* Hf2CSe [P63/mmc]: r²SCAN elastic shear modulus 119 GPa, Young's modulus E 289 GPa